Computed values

compound  system  method  remark  electronic reaction energy [eV]  reaction free energy with each gas at 1 bar (200 °C) [eV]  reaction free energy with each gas at 1 bar (300 °C) [eV]  reaction free energy with each gas at 1 bar (400 °C) [eV]
reaction Rh(EtCp)(chd)(g) + 13/2 N2H4(g) → Rh(s) + 13 HCN(g) + 15 H2(g)  chd: 1,3-cyclohexadiene  optB88-vdW//rev-vdW-DF2  this method missed its lab check, putting depositions too far uphill  14.30  -3.69  -6.58  -9.51
the reaction Ru(chd)(CO)3(g) + 3 N2O(g) → Ru(s) + C6H6(g) + 3 CO2(g) + H2(g) + 3 N2(g)  chd: 1,3-cyclohexadiene  rev-vdW-DF2  this method missed its lab check, putting depositions too far uphill  -7.81  -10.60  -11.11  -11.62
the reaction 2 MoOF4(g) + B2H6(g) → Mo(s) + MoO2F2(g) + 2 BF3(g) + 3 H2(g)  -  rev-vdW-DF2  this method missed its lab check, putting depositions too far uphill  -4.18  -6.21  -6.57  -6.93